We ran r2SCAN on r2SCAN+rVV10 geometries on an O atom (bonded to H and C, and to Ru of the surface; donating an H bond to O) of intact adsorbed 2,2,6,6-tetramethyl-3,5-heptanedione (enol) on clean Ru(0001) surface (adsorbed at a surface density of 0.63 × 10¹⁴ per cm²) and found that its ground-state Bader charge of O is -1.18 e, its final-state partial charge on O from Bader analysis, including the charge of the core hole is -0.77 e and its extra electrons in the adsorbate's Bader volumes with the core hole relative to the ground state (overestimate of charge transfer) is 0.68.
We ran r2SCAN on r2SCAN+rVV10 geometries on a surface O atom (bonded to 4 Zn; 0.1 Å below the adsorbate-free surface's top heavy atom) beside reacted NF3 (split into FN (on O) and 2 × F (on Zn)) on bare w-ZnO(10-10) (adsorbed at a surface density of 0.75 × 10¹⁴ per cm²) (remark: other products may be lower) and found that its ground-state Bader charge of O is -1.26 e and its final-state partial charge on O from Bader analysis, including the charge of the core hole is -0.79 e.
When a surface O atom (bonded to 2 Al, and to Si of the adsorbate; 0.1 Å above the adsorbate-free surface's top heavy atom) beside reacted SiH2Cl2 (split into ClH2Si (on O) and Cl (on Al)) on bare amorphous Al2O3 (coverage 0.90 per nm²) is calculated with r2SCAN on r2SCAN+rVV10 geometries (remark: one small patch, and a learned potential made the glass; other products may be lower), the ground-state Bader charge of O is -1.66 e and the final-state partial charge on O from Bader analysis, including the charge of the core hole is -0.95 e.
When a surface O atom (bonded to Si, and to Nb of the adsorbate; 0.2 Å below the adsorbate-free surface's top heavy atom) beside the adsorbed product of the step O-H* + O-NbF4* → (O)2NbF3* + HF (earlier: NbF5 monomer binds at O-H and loses F as HF) on SiO2 (amorphous, 4.1 surface OH per nm²) (adsorbed at a surface density of 0.69 × 10¹⁴ per cm²) is calculated with r2SCAN on r2SCAN+rVV10 geometries (remark: one small patch, and a learned potential made the glass; the surface is metastable, as it has a lower form; the product may have lower forms), the ground-state Bader charge of O is -1.33 e and the final-state partial charge on O from Bader analysis, including the charge of the core hole is -0.79 e.
We ran r2SCAN on the vacancy-F pair (VHf–FO) in zircon-type hafnium(IV) silicate (charge -3, atom: O with 1 Si at 1.58 Å and 1 Hf at 2.05 Å, 2.2 Å from the defect) and found that its ground-state Bader charge of O is -1.44 e and its change in O Bader charge relative to the perfect crystal is 0.04 e.
We ran r2SCAN on the vacancy-Ga pair (VO–GaMg) in magnesium monoxide (space group Fm-3m) (charge -1, atom: O with 5 Mg at 1.96 to 2.09 Å and 1 Ga at 2.49 Å, 2.5 Å from the defect) (remark: leaves out electrons in basins with no nucleus) and found that its ground-state Bader charge of O is -1.64 e and its change in O Bader charge relative to the perfect crystal is 0.03 e.
We ran r2SCAN on an O interstitial defect (O_i) in cobalt disilicide (space group Fm-3m) (a further low-energy site, O surrounded by 2 Si and 2 Co, offset 1.33 Å from the closest undisplaced Si position) and found that its Bader charge on O is -1.64 e and its oxygen atomic volume V from Bader partitioning is 10.0 Å³.
When a surface O atom (bonded to 2 Zr, and to Zr of the adsorbate; 0.3 Å below the adsorbate-free surface's top heavy atom) beside the adsorbed product of the step O-H* + ZrBr4 → O-ZrBr3* + HBr on ZrO2(-111) (monoclinic, hydroxylated, bridging OH at 4.5 nm⁻²) (adsorbed at a surface density of 0.75 × 10¹⁴ per cm²) is calculated with r2SCAN on r2SCAN+rVV10 geometries (remark: the product may have lower forms), the ground-state Bader charge of O is -1.28 e and the final-state partial charge on O from Bader analysis, including the charge of the core hole is -0.80 e.
We ran r2SCAN on r2SCAN+rVV10 geometries on an O atom (in C3NiO3; bonded to C; O-C 1.14 Å) of the adsorbed product of the step Ni(CO)4 → Ni(CO)3* + CO* on bare Rh(111) (coverage 1.01 per nm²) (remark: the product may have lower forms; a charge-transfer final state, so the main line may lie higher) and found that its final-state partial charge on O from Bader analysis, including the charge of the core hole is -0.70 e and its extra electrons in the adsorbate's Bader volumes with the core hole relative to the ground state (overestimate of charge transfer) is 0.90.
We ran r2SCAN on r2SCAN+rVV10 geometries on an O atom (bonded to N) of intact adsorbed Co(CO)3(NO) on clean Ir(111) surface (adsorbed at a surface density of 0.98 × 10¹⁴ per cm²) (remark: at best metastable, as a reacted form is lower) and found that its ground-state Bader charge of O is -0.46 e.
When an O atom (bonded to C; O-C 1.14 Å; one of 3 alike) of intact adsorbed Mo(CO)6 on bare (010)-oriented β-Ga2O3 surface (adsorbed at a surface density of 0.73 × 10¹⁴ per cm²) is calculated with r2SCAN on r2SCAN+rVV10 geometries (remark: the surface is metastable, as it has a lower form), the ground-state Bader charge of O is -1.12 e, the final-state partial charge on O from Bader analysis, including the charge of the core hole is -0.68 e, the extra electrons in the adsorbate's Bader volumes with the core hole relative to the ground state (overestimate of charge transfer) is 0.21 and the CLS_max − CLS_min for O 1s over like atoms (initial state) is 0.23 eV.
We ran r2SCAN on r2SCAN+rVV10 geometries on a surface O atom (bonded to H and 2 La, and to C of the adsorbate; 0.3 Å above the adsorbate-free surface's top heavy atom) beside intact adsorbed acetic acid on (0001)-oriented hexagonal La2O3 with a hydroxylated surface carrying 10.0 OH sites per nm² (adsorbed at a surface density of 0.83 × 10¹⁴ per cm²) (remark: one of several forms of this termination; the surface is metastable, as it has a lower form; at best metastable, as a reacted form is lower; a bond of the surface opens; a little less sure, as it converged slowly) and found that its final-state partial charge on O from Bader analysis, including the charge of the core hole is -0.74 e.
We ran r2SCAN on the Y-C pair (YHf–CO) in monoclinic hafnium dioxide (defect charge +3, O site with CN = 3, host d(O–Hf) = 2.04–2.14 Å) and found that its average Bader charge of 2 O atoms 3.7 Å from the defect center is -1.33 e, its Bader charge on a single O atom at 4.3 Å from the defect centre is -1.32 e, its Bader charge on a single Hf atom at 4.4 Å from the defect centre is 2.65 e, its Bader charge on a single O atom at 4.5 Å from the defect centre is -1.33 e and its Bader charge on a single O atom at 4.8 Å from the defect centre is -1.35 e.
We ran r2SCAN on r2SCAN+rVV10 geometries on a surface O atom (bonded to In, and to Zr of the adsorbate; 0.6 Å above the adsorbate-free surface's top heavy atom) beside the adsorbed product of the step O-H* + ZrCp(NMe2)3 → O-Zr(C5H5)(NMe2)2* + HNMe2 on bixbyite (Ia-3) In2O3 with a hydroxylated (111) face carrying bridging OH at an areal density of 3.4 nm⁻² (adsorbed at a surface density of 0.56 × 10¹⁴ per cm²) (remark: the product may have lower forms) and found that its ground-state Bader charge of O is -1.21 e and its final-state partial charge on O from Bader analysis, including the charge of the core hole is -0.75 e.
When an O atom (in C4H10AlO; bonded to C and Al, and to Si of the surface) of reacted AlMe2(OiPr) (split into C4H10AlO (on Ge and Si) and CH3 (on Si)) on bare Si0.5Ge0.5(100), with buckled dimers (p(2×2)) (coverage 0.82 per nm²) is calculated with r2SCAN on r2SCAN+rVV10 geometries (remark: one random arrangement of the alloy; other products may be lower), the ground-state Bader charge of O is -1.48 e, the final-state partial charge on O from Bader analysis, including the charge of the core hole is -0.90 e and the extra electrons in the adsorbate's Bader volumes with the core hole relative to the ground state (overestimate of charge transfer) is 0.28.
We ran r2SCAN on the vacancy-Mg pair (VO–MgAl) in rhombohedral lanthanum aluminum oxide (in the q = -1 charge state) (remark: the vacancy's electrons may be shared out unevenly) and found that its average Bader charge of 2 O atoms 3.3 Å from the defect center is -1.58 e, its average Bader charge of 2 O atoms 3.5 Å from the defect center is -1.57 e and its Bader charge on a single La atom at 3.9 Å from the defect centre is 2.14 e.
We ran r2SCAN on r2SCAN+rVV10 geometries on an O atom (bonded to C) of intact adsorbed CoCp(CO)2 on bare anatase TiO2(101) (coverage 0.86 per nm²) and found that its ground-state Bader charge of O is -1.14 e, its final-state partial charge on O from Bader analysis, including the charge of the core hole is -0.67 e and its extra electrons in the adsorbate's Bader volumes with the core hole relative to the ground state (overestimate of charge transfer) is 0.08.
We ran r2SCAN on the Y-Sc pair (YHf–ScHf) in hafnium zirconate (space group Pc) (polar orthorhombic, layer-by-layer Hf/Zr ordering on (001), defect charge 0) and found that its Bader charge on a single O atom at 3.1 Å from the defect centre is -1.34 e, its Bader charge on a single O atom at 3.3 Å from the defect centre is -1.31 e, its average Bader charge of 2 O atoms 3.4 Å from the defect center is -1.33 e, its Bader charge on a single O atom at 3.8 Å from the defect centre is -0.74 e, its Bader charge on a single O atom at 3.9 Å from the defect centre is -1.33 e and its Bader charge on a single O atom at 4.7 Å from the defect centre is -0.72 e.
When a surface O atom (bonded to H and Si, and to Mo of the adsorbate; 0.1 Å below the adsorbate-free surface's top heavy atom; one of 2 alike) beside reacted MoO2Cl2 (split into Cl2MoO (on O) and O (on Si)) on fully OH-functionalized Si(111), one OH per top-layer atom (adsorbed at a surface density of 0.87 × 10¹⁴ per cm²) is calculated with r2SCAN on r2SCAN+rVV10 geometries (remark: an idealized termination; other products may be lower), the ground-state Bader charge of O is -1.45 e, the final-state partial charge on O from Bader analysis, including the charge of the core hole is -1.00 e and the CLS_max − CLS_min for O 1s over like atoms (initial state) is 0.22 eV.
We ran r2SCAN on an additional O atom in a-Pd80Si20 (in one cell, at the highest saddle of the easiest endless path, with nearby atoms Pd 2.13, Pd 2.15, Pd 2.24, Pd 2.24, Pd 2.61, Pd 2.64 Å away) (remark: a learned potential made the glass) and found that its Bader charge on O is -0.93 e, its partial atomic volume Ω_O (rough estimate) is 8.6 Å³ and its max. host atom displacement (Pd moves most) is 0.71 Å.
We ran r2SCAN on an additional O atom in a-Ti60Ni40 (in one cell, at the highest saddle of the easiest endless path, with nearby atoms Ti 1.93, Ni 1.96, Ti 1.97, Ti 2.08 Å away) (remark: a learned potential made the glass) and found that its Bader charge on O is -1.33 e, its partial atomic volume Ω_O (rough estimate) is 4.8 Å³, its change in the cell's magnetic moment on adding O is 0.04 Bohr magnetons and its max. host atom displacement (Ni moves most) is 0.71 Å.
We ran r2SCAN on r2SCAN+rVV10 geometries on an O atom (in C5HF6O2; bonded to C, and to Cu of the surface; one of 2 alike) of reacted hexafluoroacetylacetone (enol) (split into C5HF6O2 (on Cu) and H (on O)) on bare Cu2O (111) substrate (adsorbed at a surface density of 0.81 × 10¹⁴ per cm²) (remark: another termination may be more stable; the surface is metastable, as it has a lower form; includes a rearrangement of the slab; other products may be lower) and found that its ground-state Bader charge of O is -1.19 e.
When Re on Ti's site in tetragonal SrTiO3 (space group I4/mcm) (charge +3, atom: O with 1 Re at 1.87 Å, 1 Ti at 2.13 Å and 4 Sr at 2.75 to 2.93 Å, 1.9 Å from the defect) is calculated with r2SCAN, the ground-state Bader charge of O is -1.16 e and the change in O Bader charge relative to the perfect crystal is 0.15 e.
We ran r2SCAN on r2SCAN+rVV10 geometries on an O atom (bonded to H and C, and to Pt of the surface) of intact adsorbed EtOH on bare Pt(111) (coverage 0.94 per nm²) and found that its ground-state Bader charge of O is -1.14 e, its final-state partial charge on O from Bader analysis, including the charge of the core hole is -0.79 e and its extra electrons in the adsorbate's Bader volumes with the core hole relative to the ground state (overestimate of charge transfer) is 0.38.
We ran r2SCAN on the Y-Y pair (YGe–YGe) in α-quartz germanium oxide (in the q = 0 charge state) and found that its Bader charge on a single O atom at 3.4 Å from the defect centre is -1.27 e, its O QTAIM charge (single atom, 3.8 Å from the defect centre, lower-valued of 2 site types there) is -1.31 e, its Bader charge of one O atom 3.8 Å from the defect center (higher value of the 2 types at that distance) is -0.61 e, its average Bader charge of 2 O atoms 3.9 Å from the defect center is -1.29 e, its average Bader charge of 2 O atoms 4.1 Å from the defect center is -1.27 e and its Bader charge on a single Ge atom at 4.9 Å from the defect centre is 2.50 e.
When an O atom (bonded to 3 Al of the surface) of reacted NO (split into N (on Al) and O (on Al)) on clean Al(111) surface (adsorbed at a surface density of 0.91 × 10¹⁴ per cm²) is calculated with r2SCAN on r2SCAN+rVV10 geometries (remark: other products may be lower), the ground-state Bader charge of O is -1.76 e, the final-state partial charge on O from Bader analysis, including the charge of the core hole is -1.07 e and the extra electrons in the adsorbate's Bader volumes with the core hole relative to the ground state (overestimate of charge transfer) is 0.33.
We ran r2SCAN on the N-Al pair (NO–AlY) in cubic yttrium(III) oxide (defect charge -1, Y site with CN = 6, host d(Y–O) = 2.25–2.33 Å) and found that its Bader charge on a single O atom at 2.3 Å from the defect centre is -1.56 e, its Bader charge on a single O atom at 2.4 Å from the defect centre is -1.56 e, its Bader charge on a single O atom at 2.6 Å from the defect centre is -1.57 e, its average Bader charge of 2 O atoms 2.8 Å from the defect center is -1.43 e, its Bader charge on a single Y atom at 2.8 Å from the defect centre is 2.17 e and its Bader charge on a single Y atom at 2.9 Å from the defect centre is 2.16 e.
We ran r2SCAN on r2SCAN+rVV10 geometries on a surface O atom (bonded to 2 Sn, and to In of the adsorbate; 0.7 Å below the adsorbate-free surface's top heavy atom) beside the adsorbed product of the step O-H* + InMe3 → O-InMe2* + CH4 on hydroxylated rutile SnO2(110), with 4.7 terminal OH and 4.7 bridging OH per nm² (coverage 0.78 per nm²) (remark: the product may have lower forms) and found that its ground-state Bader charge of O is -1.28 e and its final-state partial charge on O from Bader analysis, including the charge of the core hole is -0.79 e.